First-principles data

TaNb2HfC4 in P3m1, trigonal | rev-vdW-DF2 | electronic density of states near the Fermi level (within about 0.2 eV) 0.471 states/eV per atom
MgSc2Ta in Cmmm | PBEsol | calculated band-gap energy 0.00 eV
NiAgAl in Cmcm, on the lattice of NiCuAl | HSE06 (remark: without LO-TO splitting) | ω_max(Γ) 420 1/cm
CrAu3 in Pm-3m, cubic | r2SCAN (remark: not the ground state) | volume per atom 17.2 Å^3/atom